When HfTiTe4 [Imma] is calculated with r²SCAN+D3(BJ), the cell volume per atom is 29.3 Å^3/atom. We ran DFT (PBEsol) on ordered In₀.₅Ga₀.₂₅Al₀.₂₅P [P3m1] and found that its lattice constant a is 3.994 angstrom, its c lattice constant is 13.18 angstrom, its volumetric mass density is 4.105 g/cm^3 and its average distance from each atom to its closest neighbor is 2.422 angstrom. We ran rVV10 on C₁₀H₆As₄O₄ [Fmmm] and found that its density of states within about 0.4 eV of the Fermi energy is 0.069 states/eV per atom. We ran DFT (LDA) on intermetallic V₂MoAl [P4₂/mmc] and found that its density of states within about 0.2 eV of the Fermi energy is 1.486 states/eV per atom. We ran MACE-MPA-0 (machine-learned potential) on intermetallic Sc₆FeAl₂ [P6̄2m] and found that its shear modulus (VRH average) is 30.80 GPa, its VRH-averaged elastic modulus E is 79.41 GPa, its second-order elastic constant C11 is 102.0 GPa, its second-order elastic constant C12 is 43.06 GPa, its second-order elastic constant C13 is 47.38 GPa and its second-order elastic constant C33 is 85.59 GPa. When Bi1 Ge2 Sb1 Se6 [Cm] is calculated with PET-MAD-S 1.6 (machine-learned potential), the cell volume per atom is 25.4 Å^3/atom. We ran DFT (PBEsol) on As4 La1 Sc3 Te4 [Pm] and found that its cell volume per atom is 23.1 Å^3/atom. We ran DFT (r2SCAN) on ordered Zr₀.₅Ti₀.₅MnCo [Pc] (remark: doubtful: it includes the strain energy of another functional's geometry) and found that its energy per atom referenced to the P4̄m2 atomic arrangement is 3.970 meV per atom. When Se5 Sn7 Te2 [R3̄m] is calculated with DFT (PBEsol), the cell volume per atom is 27.6 Å^3/atom. When MgLuPd4In2 [R-3m] is calculated with MACE-MPA-0 (machine-learned potential), the shear modulus (VRH average) is 24.75 GPa, the VRH-averaged elastic modulus E is 68.60 GPa, the second-order elastic constant C11 is 157.3 GPa, the second-order elastic constant C12 is 81.77 GPa, the second-order elastic constant C13 is 61.83 GPa and the second-order elastic constant C33 is 177.9 GPa. When Be₂HgSe₃ (beryllium mercury selenide) [Cc] is calculated with hybrid DFT (HSE06), the heat of formation is -0.68 eV per atom. When Hf1 O8 P2 Sr1 [P3̄m1] is calculated with hybrid DFT (HSE06), the heat of formation is -3.04 eV per atom.